DFT results

According to r2SCAN, monoclinic CsC2AsH6Se2 [No. 15] has a hydrostatic pressure coefficient of the energy gap of 27.6 meV/GPa, a calculated volume deformation potential of the band gap aV of -0.24 eV, a calculated volume deformation potential of the minimum direct band gap of -0.24 eV and a bulk modulus −V(∂P/∂V) of 8.8 GPa. At the HSE06 level, monoclinic KAgBeF5 [No. 15] shows a size of the largest magnetic moment inside any silver atomic sphere of 0.61 μ_B. According to r²SCAN shifted to the HSE06 gap, tetragonal Ra2AuInO4 [No. 123] has a long-wavelength limit of the optical refractive index n∞ of 2.08, an ε_inf of 4.34, an index of refraction n for 589 nm light of 2.15, a zero-frequency electronic birefringence Δn(0) of 0.119, an optical anisotropy Δn (589 nm) of 0.139 and an Abbe value of 21. At the r2SCAN level, tetragonal SrNi2P2 [No. 139] shows an elastic stiffness constant C11 of 189 GPa, an elastic stiffness constant C12 of 27.5 GPa, an elastic stiffness constant C13 of 59.7 GPa, an elastic stiffness constant C33 of 88.7 GPa, an elastic stiffness constant C44 of 46.4 GPa and an elastic stiffness constant C66 of 34.7 GPa. According to r2SCAN, Mg2Cu2Al3 [C2/m] has a reflectivity at 450 nm of 68 %, a reflectivity at 550 nm of 64 %, a reflectivity at 633 nm of 66 % and a reflectivity at 650 nm of 66 %. According to r2SCAN, monoclinic Ba2Pd6GeBi [No. 12] has an imaginary dielectric function ε2 (interband only) at 3 eV of 9.0 and an imaginary dielectric function ε2 (interband only) at 5 eV of 4.9. At the r²SCAN+rVV10 shifted to the HSE06 gap level, LiBaBiSe3 [P21/m] shows a n (λ = 589 nm, E at 26° to c) of 3.20, a refractive index n at 41° from [100] (λ = 589 nm) of 3.26 and an index of refraction for b-polarized light (589 nm) of 3.39. According to r2SCAN, monoclinic LiCmP4O12 [No. 15] has an E above hull of 0.0 meV per atom, an E_coh per atom of 5.57 eV per atom, a density of 4.14 g/cc, a net magnetisation of 7 μB per formula unit and an E_form (SOC) of -2.625 eV per atom. According to r2SCAN, Zr2Rh2Sn [P4/mbm] has an electric field gradient (EFG) Vzz at tin nuclei of 10.8 ×10²¹ V/m² and an EFG asymmetry (Sn) of 0.00. At the r2SCAN level, orthorhombic Ti4Mo3Ga [No. 47] shows an ε1 at 633 nm of -1.1 and an absorptive part ε2 of the complex permittivity for 633 nm light of 29. At the r²SCAN+rVV10 level, monoclinic CsCeSnSe3 [No. 11] shows an effective electron mass in the b direction of 0.18 m_0, a me*[100] of 1.4 m_0 and a conduction-band effective mass normal to the (001) plane of 3.4 m_0. At the r2SCAN level, YRh5Sb2 [Immm] shows an occupation n_4d per Y atom of 1.9, an occupied Y 4d band center relative to the Fermi level of -2.29 eV, an occupation n_4d per Rh atom of 8.4, an occupied Rh 4d band center relative to the Fermi level of -2.42 eV, an occupation n_5s per Sb atom of 1.5 and an occupied Sb 5s band center relative to the Fermi level of -10.62 eV. At the r²SCAN+rVV10 level, tetragonal In4SnTe5 [No. 139] shows an occupation n_5s per Te atom of 1.7, an occupied Te 5s band center relative to the Fermi level of -11.66 eV, an occupation n_5p per Te atom of 4.2 and an occupied Te 5p band center relative to the Fermi level of -3.28 eV. At the r2SCAN level, orthorhombic Ca2PtO4 [No. 55] shows a conduction-band effective mass of 1.20 m_0. At the r2SCAN level, CsCl-type NdHg shows an imaginary dielectric function ε2 (interband only) at 3 eV of 12 and an imaginary dielectric function ε2 (interband only) at 5 eV of 6.4. At the r2SCAN level, trigonal Ti6Sn2O [No. 164] shows a density of states at the Fermi level with spin-orbit coupling of 0.75 per eV per atom. At the r2SCAN level, hexagonal Y2Cu2SnSi [No. 187] shows a nearest-neighbour Cu–Si distance of 2.48 Å, a nearest-neighbour Cu–Sn distance of 2.48 Å and a nearest-neighbour Y–Cu distance of 3.07 Å. At the r²SCAN+rVV10 level, orthorhombic C8H17Cl4N3O4Sn [No. 46] shows an occupation n_2p per N atom of 3.6, an occupied N 2p band center relative to the valence band maximum of -6.35 eV, an occupation n_1s per H atom of 0.6, an occupied H 1s band center relative to the valence band maximum of -5.35 eV, an occupation n_5s per Sn atom of 0.9 and an occupied Sn 5s band center relative to the valence band maximum of -7.81 eV. At the r2SCAN level, La2CoC [Pmmn] shows a volume of 23.1 A^3/atom. According to r2SCAN, Tc2Al [I4/mmm] has an elastic stiffness constant C11 of 392 GPa, an elastic stiffness constant C12 of 160 GPa, an elastic stiffness constant C13 of 197 GPa, an elastic stiffness constant C33 of 313 GPa, an elastic stiffness constant C44 of 176 GPa and an elastic stiffness constant C66 of 186 GPa. At the r²SCAN+U+rVV10 level, RbAg2MnBr6 [P1] shows a formation energy from the elements of -0.92 eV per atom. At the r2SCAN level, rhombohedral AuIrSe2 [No. 166] shows a hydrostatic pressure coefficient of the energy gap of 4.2 meV/GPa, a calculated volume deformation potential of the band gap aV of -0.42 eV, a calculated volume deformation potential of the minimum direct band gap of 0.12 eV and a bulk modulus −V(∂P/∂V) of 99.6 GPa. At the r2SCAN level, Mn2Pt5Zn [Pbam] shows an occupation n_3d per Mn atom of 5.5, an occupied Mn 3d band center relative to the Fermi level of -2.98 eV, an occupation n_5d per Pt atom of 9.1, an occupied Pt 5d band center relative to the Fermi level of -3.32 eV, an occupation n_3d per Zn atom of 10 and an occupied Zn 3d band center relative to the Fermi level of -7.20 eV. According to r2SCAN, orthorhombic MgRhSi2 [No. 63] has a nearest-neighbour Rh–Si distance of 2.47 Å and a nearest-neighbour Mg–Rh distance of 2.53 Å.